DFT results

Compound & Space group & Method & Result \\
\hline
AuSn & Cmcm, orthorhombic & r²SCAN & unscreened free-carrier plasma energy ħω_p 8.85 eV; minimum unscreened plasma energy over polarizations 7.95 eV; ħω of the lowest plasmon 11.13 eV; plasmonic quality factor −ε1/ε2 at 633 nm 2.0; fraction of incident sunlight absorbed by an opaque specimen 18 %; luminous transmittance of a 10 nm thick film 26 % \\
Hf2Ir5GaB2 & P4/mbm, tetragonal & r²SCAN & unscreened free-carrier plasma energy ħω_p 4.46 eV; minimum unscreened plasma energy over polarizations 2.00 eV; ħω of the lowest plasmon 22.14 eV; fraction of incident sunlight absorbed by an opaque specimen 47 %; luminous transmittance of a 10 nm thick film 27 %; hyperbolic window width 0.45 eV \\
Ni8SiB2 & C2/m, monoclinic & r²SCAN & unscreened free-carrier plasma energy ħω_p 3.62 eV; minimum unscreened plasma energy over polarizations 3.39 eV; ħω of the lowest plasmon 16.51 eV; plasmonic quality factor −ε1/ε2 at 633 nm 0.44; fraction of incident sunlight absorbed by an opaque specimen 36 %; luminous transmittance of a 10 nm thick film 28 % \\
Mg4NiBi & C2/c, monoclinic & r²SCAN & unscreened free-carrier plasma energy ħω_p 3.17 eV; minimum unscreened plasma energy over polarizations 2.40 eV; ħω of the lowest plasmon 12.02 eV; plasmonic quality factor −ε1/ε2 at 633 nm 0.03; fraction of incident sunlight absorbed by an opaque specimen 41 %; luminous transmittance of a 10 nm thick film 20 % \\
Mg3Ni7B2 & R-3m, rhombohedral & r²SCAN & unscreened free-carrier plasma energy ħω_p 3.22 eV; minimum unscreened plasma energy over polarizations 2.99 eV; ħω of the lowest plasmon 15.43 eV; plasmonic quality factor −ε1/ε2 at 633 nm 0.57; fraction of incident sunlight absorbed by an opaque specimen 36 %; luminous transmittance of a 10 nm thick film 30 % \\
YZn2Ge & P4/mmm, tetragonal & r²SCAN & unscreened free-carrier plasma energy ħω_p 6.12 eV; minimum unscreened plasma energy over polarizations 5.80 eV; ħω of the lowest plasmon 14.71 eV; plasmonic quality factor −ε1/ε2 at 633 nm 0.46; fraction of incident sunlight absorbed by an opaque specimen 33 %; luminous transmittance of a 10 nm thick film 16 % \\
Sr2PdAs2 & C2/m, monoclinic & r2SCAN+rVV10 & unscreened free-carrier plasma energy ħω_p 2.49 eV; minimum unscreened plasma energy over polarizations 0.95 eV; ħω of the lowest plasmon 1.44 eV; width of the transparent window on the high-energy side of the plasmon 0.00 eV; fraction of incident sunlight absorbed by an opaque specimen 61 %; luminous transmittance of a 10 nm thick film 37 % \\
Y5RhAu2 & Pbam, orthorhombic & r²SCAN & unscreened free-carrier plasma energy ħω_p 2.17 eV; minimum unscreened plasma energy over polarizations 1.70 eV; ħω of the lowest plasmon 12.15 eV; plasmonic quality factor −ε1/ε2 at 633 nm 0.23; fraction of incident sunlight absorbed by an opaque specimen 45 %; luminous transmittance of a 10 nm thick film 36 % \\
Sr6PdPt & Amm2, orthorhombic & r2SCAN+rVV10 & unscreened free-carrier plasma energy ħω_p 2.00 eV; minimum unscreened plasma energy over polarizations 1.59 eV; ħω of the lowest plasmon 5.91 eV; plasmonic quality factor −ε1/ε2 at 633 nm 0.87; fraction of incident sunlight absorbed by an opaque specimen 40 %; luminous transmittance of a 10 nm thick film 52 % \\
Pd6Ag2P & Fm-3m, cubic & r²SCAN & unscreened free-carrier plasma energy ħω_p 4.19 eV; plasmonic quality factor −ε1/ε2 at 633 nm 0.51; fraction of incident sunlight absorbed by an opaque specimen 41 %; luminous transmittance of a 10 nm thick film 38 %; ⟨ε2^inter⟩ (800–2500 nm) 40 \\
Sc2IrGa & Fm-3m, cubic & r²SCAN & unscreened free-carrier plasma energy ħω_p 4.43 eV; ħω of the lowest plasmon 13.59 eV; plasmonic quality factor −ε1/ε2 at 633 nm 0.14; fraction of incident sunlight absorbed by an opaque specimen 47 %; luminous transmittance of a 10 nm thick film 50 %; ⟨ε2^inter⟩ (800–2500 nm) 32 \\
LaNi4Si4 & I4/m, tetragonal & r²SCAN & unscreened free-carrier plasma energy ħω_p 3.00 eV; minimum unscreened plasma energy over polarizations 2.89 eV; ħω of the lowest plasmon 16.09 eV; fraction of incident sunlight absorbed by an opaque specimen 49 %; luminous transmittance of a 10 nm thick film 21 %; hyperbolic window width 0.00 eV \\
RhPd3Pt2 & P4/mmm, tetragonal & r²SCAN & unscreened free-carrier plasma energy ħω_p 6.63 eV; minimum unscreened plasma energy over polarizations 6.05 eV; plasmonic quality factor −ε1/ε2 at 633 nm 1.0; fraction of incident sunlight absorbed by an opaque specimen 21 %; luminous transmittance of a 10 nm thick film 18 %; hyperbolic window width 0.00 eV \\
ZrNb2C3 & Immm & r²SCAN & unscreened free-carrier plasma energy ħω_p 6.11 eV; minimum unscreened plasma energy over polarizations 5.52 eV; ħω of the lowest plasmon 17.35 eV; fraction of incident sunlight absorbed by an opaque specimen 45 %; luminous transmittance of a 10 nm thick film 50 %; hyperbolic window width 0.00 eV \\
Ba2CaIr & Immm & r2SCAN+rVV10 & unscreened free-carrier plasma energy ħω_p 2.28 eV; minimum unscreened plasma energy over polarizations 2.14 eV; ħω of the lowest plasmon 5.91 eV; fraction of incident sunlight absorbed by an opaque specimen 55 %; luminous transmittance of a 10 nm thick film 44 %; hyperbolic window width 0.00 eV \\
ScRuB4 & Cmmm & r²SCAN & unscreened free-carrier plasma energy ħω_p 3.66 eV; minimum unscreened plasma energy over polarizations 2.95 eV; ħω of the lowest plasmon 22.59 eV; fraction of incident sunlight absorbed by an opaque specimen 51 %; luminous transmittance of a 10 nm thick film 26 %; hyperbolic window width 0.00 eV \\